W(110), with half a layer of O in threefold hollows (2×1), tricarbonyl(trimethylenemethane)ruthenium adsorbed on a full inhibitor layer of aniline (bound by aniline → C6H6N* + ½ H2; 3.5 per nm²), 1.70 nm² cell
functional: rev-vdW-DF2//r2SCAN+rVV10
remark: not checked against measurements
energy change on adsorption of the intact molecule (negative if bound): -0.37 eV